First-principles data

r2SCAN meta-GGA predicts that MoRu3P2 (space group Pmc21) has a real relative permittivity (n² − k²) at 633 nm of 9.2 and an imaginary part of the dielectric constant at a wavelength of 633 nm of 35.